With r2SCAN+rVV10//rev-vdW-DF2, we obtain for the surface reaction Al(CH3)2ClF(ads) + RuF4(ads) → Ru(CH3)F4(ads) + Al(CH3)ClF(ads) on Al/Ru-terminated RuAl(110) (remark: this method puts whole depositions too far uphill; an adsorbate has partly split; the energy of spin polarization is rev-vdW-DF2's; the slab's lower magnetic state isn't used) a reaction energy relative to isolated adsorbed species, without coadsorbate interactions of -0.17 eV. Calculations on the reaction HfH(cyclo[CCHCHCHCH])Cp(NH)* → HfH(cyclo[CCHCHCHCH])(NH)* + (Cp)* on Hf/N-terminated HfN(100) with rev-vdW-DF2 (remark: this method puts whole depositions too far uphill) yield a reaction energy relative to isolated adsorbed species, without coadsorbate interactions of 0.08 eV. With RPBE//r2SCAN+rVV10, we obtain for the reaction Br* + H* → HBr(g) (recombinative desorption) at the two atoms of the upper terrace's last dimer (Si-Br and Si-H) on 2×1-reconstructed Si(001) with rebonded SB steps and no spectator adsorbates (4.73 nm² slab cell) (remark: not checked against measurements; other bonds change too; the steps were kept buckled, though a level form with spins is lower in some methods) a reaction energy ΔE$_r$ to the isolated products of 2.34 eV. Calculations on the reaction SiH2I2* → SiH2I* + I* on Si-terminated Mo3Si(110) precovered with 3.7 N(CH3)2 per nm² (1.35 nm² cell) with r2SCAN+rVV10//rev-vdW-DF2 (remark: not checked against measurements; the layer rearranges into a higher form than its reference, and a lower one may exist; the search may have missed a lower arrangement of the layer) yield a reaction energy relative to isolated adsorbed species, without coadsorbate interactions of -0.45 eV. Calculations on the elementary step Ni(CH$_2$CHCH$_2$)$_2$* + * → Ni(CH$_2$CHCH$_2$)* + CH$_2$CHCH$_2$* on Al-terminated Ni$_2$Al$_3$(10$\bar{1}$1) with r2SCAN+rVV10//rev-vdW-DF2 (remark: this method puts whole depositions too far uphill) yield a reaction energy relative to isolated adsorbed species, without coadsorbate interactions of -0.94 eV. With RPBE//rev-vdW-DF2, we obtain for the reaction CH3CH2I* → CH3CHI* + H* on Rh(111) precovered with 1.9 acac per nm² (1.57 nm² cell, acac: acetylacetonate) (remark: not checked against measurements) a reaction energy relative to isolated adsorbed species, without coadsorbate interactions of 0.31 eV. With r2SCAN+rVV10//rev-vdW-DF2, we obtain for HCHO* dissociation to HCO* and H* on the Ru(0001) surface with 1.9 preadsorbed EtCp ligands per nm² (simulation cell of 1.59 nm² in the surface plane) (remark: not checked against measurements; an adsorbed state may be short-lived) a reaction energy relative to isolated adsorbed species, without coadsorbate interactions of -0.33 eV. With RPBE//rev-vdW-DF2, we obtain for the reaction H2* → 2 H* on Al-terminated θ-CuAl2(001) precovered with 21.9 H per nm² (1.46 nm² cell) (remark: not checked against measurements; a stray imaginary mode, so a lower structure may lie near; the surface itself rearranges) a reaction energy relative to isolated adsorbed species, without coadsorbate interactions of 0.94 eV. With RPBE//rev-vdW-DF2, we obtain for adsorbed AlH(CH$_3$)$_2$I → adsorbed AlH(CH$_3$)$_2$ + adsorbed I on η2-CuAl(001) with Al/Cu termination, lattice axes labelled so that b < c < a (remark: this method puts whole depositions too far uphill) a reaction energy relative to isolated adsorbed species, without coadsorbate interactions of -0.06 eV. Calculations on the step in which adsorbed CHCHCCH(O)CH$_2$CH$_2$CC and adsorbed O react to give adsorbed CCHCCH(O)CH$_2$CH$_2$CC and adsorbed OH on Ir(100) with RPBE//rev-vdW-DF2 (remark: not checked against measurements) yield a reaction energy relative to isolated adsorbed species, without coadsorbate interactions of 0.24 eV. With optB88-vdW//rev-vdW-DF2, we obtain for Al(CH$_3$CH(CH$_2$)CH$_3$)3F* ⟶ Al(CH$_3$CH(CH$_2$)CH$_3$)2F* + CH$_3$CH(CH$_2$)CH$_3$* over Al-terminated D023-ZrAl$_3$(110) (remark: this method puts whole depositions too far uphill) a reaction energy relative to isolated adsorbed species, without coadsorbate interactions of -0.15 eV. With optB88-vdW//rev-vdW-DF2, we obtain for H loss from cyclo[C(CH$_2$CH$_3$)(SiH$_2$)CHCHCHCH]* to the surface, giving cyclo[C(CH$_2$CH$_3$)(SiH)CHCHCHCH]* + H*, on Co/Si-terminated CoSi$_2$(110) (remark: not checked against measurements) a reaction energy relative to isolated adsorbed species, without coadsorbate interactions of 0.07 eV. With r2SCAN+rVV10, we obtain for the reaction O-H* + O-Ti(OH)3* → (O)2Ti(OH)2* + H2O (condensation; following O-H* + TiCl4 → O-TiCl3* + HCl and then O-TiCl3* + H2O → O-TiCl2(OH)* + HCl and then O-TiCl2(OH)* + H2O → O-TiCl(OH)2* + HCl and then O-TiCl(OH)2* + H2O → O-Ti(OH)3* + HCl; the grafted Ti is bonded to one O and two OH of the surface) on hydroxylated α-Al$_2$O$_3$ (0001) with a bridging OH density of 15.3 nm⁻² (periodic cell with a 1.37 nm² cross section) (remark: not checked against measurements) a reaction energy ΔE with the products at infinite separation of 1.07 eV, a reaction energy to separated products at the most favourable site found of 0.84 eV, a ΔE$_r$ to the adsorbed state, before desorption of 0.18 eV and a ΔE$_{des}$ (gaseous product) of 0.89 eV. Calculations on TiCl$_4$* + SiI$_3$* → TiCl$_3$* + SiClI$_3$* on Ti$_5$Si$_3$(0001) (Si/Ti termination) with r2SCAN+rVV10//rev-vdW-DF2 (remark: this method puts whole depositions too far uphill; run without spin, with rev-vdW-DF2's change with spin added; the program warned about an electronic state; an adsorbed state has a lower form, perhaps behind a barrier; a pose with a barely broken bond is lower) yield a reaction energy relative to isolated adsorbed species, without coadsorbate interactions of 1.40 eV. With RPBE//rev-vdW-DF2, we obtain for the surface reaction SiICH3(ads) → SiCH3(ads) + I(ads) on C49-TiSi2(021) with Si termination (lattice parameters a < c < b) (remark: not checked against measurements) a reaction energy relative to isolated adsorbed species, without coadsorbate interactions of -0.64 eV. With rev-vdW-DF2, we obtain for the reaction SiIN(C(CH$_3$)(NCH$_3$))(CH$_3$)* ⟶ Me-amd* + SiI* on a NiSi(010) slab terminated by Ni and Si (cell axes ordered b < a < c) (Me-amd: N,N'-dimethylacetamidinate) (remark: not checked against measurements) a reaction energy relative to isolated adsorbed species, without coadsorbate interactions of -0.56 eV. Calculations on the reaction NiN* → Ni* + N* on Al-terminated NiAl(100) with rev-vdW-DF2 (remark: this method puts whole depositions too far uphill) yield a reaction energy relative to isolated adsorbed species, without coadsorbate interactions of -1.00 eV. Calculations on the etch step (*Ge)2GeF2 + Br(g) → (*Ge)GeBrF2 + *Ge• (Br• breaking the Ge-Ge back bond; once the site has reacted with 1 F2) on Ge(100)-(2×1), with one F on each dimer atom (1.28 nm² cell) with RPBE//r2SCAN+rVV10 (remark: not checked against measurements; a structure isn't fully relaxed; its electronic state is in doubt; without the halogen atom's spin-orbit coupling) yield a ΔE$_{rxn}$ (separated reactants → product) of -1.01 eV. With rev-vdW-DF2//r2SCAN+rVV10, we obtain for the etch step (*N)SiF3 + H2O(g) → *NH + SiF3(OH)(g) (H2O breaking the last Si-N back bond; once the site has reacted with 2 HF) on amorphous Si$_3$N$_4$ substrate covered with NH$_2$ at 4.3 per nm² and NH at 4.3 per nm² (Si site with initial Si-F bond lengths of 1.57, 1.58 and 1.59 Å and Si-N of 1.68 Å, cleavage of the 1.68 Å bond, 1.16 nm² surface cell) (remark: not checked against measurements; its edge-sharing tetrahedra may be unusually reactive; one patch of a glass that a learned potential made; one site of one small amorphous model; the reference surface relaxed to a lower form; the surface is metastable, as it has a lower form) a reaction energy from separated reactants to separated products of -0.48 eV. Calculations on SiI$_2$N(CH$_3$)$_2$* → SiIN(CH$_3$)$_2$* + I* on the Mo/Si-terminated (110) surface of tetragonal MoSi$_2$ with rev-vdW-DF2 (remark: not checked against measurements; an adsorbate has partly split) yield a reaction energy relative to isolated adsorbed species, without coadsorbate interactions of -0.13 eV. Calculations on the reaction O-AlEt2* + O3 → O-AlEt(CH2CH2-OOOH)* (oxidant's insertion; following O-H* + AlEt3 → O-AlEt2* + C2H6; the grafted Al is bonded to one O and one OH of the surface) on α-cristobalite SiO2(101) with 4.9 single silanols per nm² (1.63 nm² cell) with r2SCAN+rVV10 (remark: not checked against measurements) yield a reaction energy ΔE, separated reactants → product of -2.15 eV and a ΔE$_{rxn}$ from the separated reactants to the product, at the most favourable site found of -2.63 eV. With optB88-vdW//rev-vdW-DF2, we obtain for the bond-breaking step H$_2$O$_2$* → OOH* + hydrogen adatom on molybdenum (110) with a preadsorbed N(CH$_3$)$_2$ density of 4.5 nm⁻² (simulation cell of 1.12 nm² in the surface plane) (remark: not checked against measurements) a reaction energy relative to isolated adsorbed species, without coadsorbate interactions of -0.23 eV. With r2SCAN+rVV10, we obtain for the etch step HBr(g) → Br (on 2 W) + H (on 1 W) (HBr splitting its H-Br bond, starting over W and N) on bare tetragonal W2N(001), of the β-Mo2N type (lateral cell area of 1.46 nm²) (remark: not checked against measurements; the surface is metastable, as it has a lower form) a ΔE$_{rxn}$ (separated reactants → product) of -3.16 eV. Calculations on *CH$_3$C(CH)O → *CH$_3$C(C)O + *H over Pt(111) with r2SCAN+rVV10//rev-vdW-DF2 (remark: not checked against measurements) yield a reaction energy relative to isolated adsorbed species, without coadsorbate interactions of -0.18 eV. Calculations on the elementary step HCO* + * → CH* + O* on Mo$_5$Si$_3$(110) with Si termination with optB88-vdW//rev-vdW-DF2 (remark: not checked against measurements) yield a reaction energy relative to isolated adsorbed species, without coadsorbate interactions of -1.47 eV. Calculations on the etch step XeF2(g) → 2 F (each on 1 Ta) + Xe (near the surface, with no covalent bond to it) (XeF2 breaking its Xe-F bond) on bare cubic TaN(100), distorted (1.54 nm² cell) with r2SCAN+rVV10 (remark: not checked against measurements; its electronic state is in doubt; the ideal slab's distortion is peculiar to this cell) yield a ΔE$_{rxn}$ (separated reactants → product) of -8.87 eV. Calculations on the reaction Hf(cyclo[CCHCHCHCH])(CH3)2(Cp)* → Hf(CH3)2(Cp)* + cyclo[CCHCHCHCH]* on Si-terminated HfSi(210) (axes b < c < a) with RPBE//rev-vdW-DF2 (remark: this method puts whole depositions too far uphill; an adsorbate's ring lies on the surface, and has nearly left its metal) yield a reaction energy relative to isolated adsorbed species, without coadsorbate interactions of -0.85 eV. With HSE06-D3(BJ)//r2SCAN+rVV10, we obtain for the ligand transfer F* + BCl3 → Cl* + BFCl2, which hands Cl to a top Sc atom (originally bonded to 5 F; already with 2 Cl in place of as many F) on fivefold-coordinated site on ScF$_3$(100) (lateral cell area of 1.62 nm²) (remark: not checked against measurements; other bonds change too) a reaction energy from the separated reactants to the separated products of -0.71 eV, a ΔE from separated reactants to adsorbed products, prior to desorption of -1.96 eV and an E$_{des}$(product) of 1.25 eV. Calculations on the reaction PH2* → PH* + H* (decomposition of an adsorbed fragment; the group's H moves to a surface Si atom that is two bonds from its site) at the two atoms of one dimer (Si-PH2 and Si-H) on otherwise clean 2×1-reconstructed Si(001) with one C atom at the closest like top site that shares no bond with the site (2.36 nm² slab cell) with RPBE//r2SCAN+rVV10 (remark: not checked against measurements; a bare dimer is flat rather than buckled in some state) yield a reaction energy ΔE of 0.39 eV and a best-site reaction energy to the product, among the sites sampled of -0.35 eV. Calculations on the reaction Ni(tmeda)(C2H5)Cl* → Ni(tmeda)(C2H4)Cl* + H* on Ni(111) (tmeda: tetramethylethylenediamine) with optB88-vdW//rev-vdW-DF2 (remark: this method puts whole depositions too far uphill) yield a reaction energy relative to isolated adsorbed species, without coadsorbate interactions of -0.28 eV. With ωB97M-V//r2SCAN+rVV10, we obtain for the etch step COF2(g) → COF (on 1 O) + F (on 1 W) (COF2 breaking its C-F bond) on adsorbate-free m-WO$_3$(001) (lateral cell area of 1.08 nm²) (remark: not checked against measurements) a ΔE$_{rxn}$ (separated reactants → product) of -0.46 eV. Calculations on the dissociation of Si(CH$_3$)$_3$(OC(CH$_3$)(CHC(CH$_3$)(O)))* into Si(CH$_3$)$_2$(OC(CH$_3$)(CHC(CH$_3$)(O)))* and CH$_3$* on Co(0001) with r2SCAN+rVV10//rev-vdW-DF2 (remark: not checked against measurements; its magnetic state may differ from rev-vdW-DF2's) yield a reaction energy relative to isolated adsorbed species, without coadsorbate interactions of -0.25 eV.